First-principles data

r2SCAN+rVV10 predicts that Br3Cl (No. 2) has a m_h* at 9° from [1−10] of 1.1 m_e, a m_h* at 8° from [110] of 3.1 m_e and an effective mass of holes at 2° to the ab-plane normal of 13 m_e.
r2SCAN+rVV10 predicts that CaSnAs (No. 129) has a N(E_F) of 0.24 per eV per atom.